Q: What does hybrid DFT (HSE06) give for Sb2 Te4 Zn1 (R-3m)?
A: The calculated Eg^dir is 0.54 eV.

Q: What does hybrid DFT (HSE06) give for In3 Na3 O8 Pt1 (C2/m)?
A: The calculated Eg^dir is 3.30 eV.

Task: estimate the hybrid DFT (HSE06) result for Ag2 Ca1 O4 (I41/a).
Answer: calculated Eg^dir 2.60 eV

Q: What does hybrid DFT (HSE06) give for O16 Sr2 Zr7 (R-3)?
A: The calculated Eg^dir is 5.83 eV and the calculated band gap in the presence of spin-orbit coupling is 5.67 eV.